Simulation summary

| compound | space group | functional | average electron effective mass [m_e] |
|---|---|---|---|
| Rb5NaSe3 | P-62m | PBE | 0.26 |